First-principles data

Crystal, Symmetry, System, Theory, Remark, Result
monoclinic gallium sesquioxide, -, "Er incorporated on the Ga sublattice, Wyckoff letter i, multiplicity 4, bonded to 6 O, mean bond length 2.00 Å", HSE06, this charge state isn't settled, "closest erbium–oxygen distance, charge state +1 2.15 angstrom; off-center displacement of Er (charge state +1) 0.20 angstrom; closest erbium–oxygen distance, charge state 0 2.13 angstrom; off-center displacement of Er (charge state 0) 0.15 angstrom"
orthorhombic hafnium zirconate, "Cmmm, #65", Er incorporated on the Hf sublattice, r2SCAN, -, "closest erbium–oxygen distance, charge state 0 2.16 angstrom; off-center displacement of Er (charge state 0) 0.11 angstrom"
polar orthorhombic zirconium(IV) oxide, -, Er incorporated on the Zr sublattice, HSE06, -, "closest erbium–oxygen distance, charge state +1 2.11 angstrom; off-center displacement of Er (charge state +1) 0.26 angstrom; closest erbium–oxygen distance, charge state -1 2.17 angstrom; off-center displacement of Er (charge state -1) 0.04 angstrom"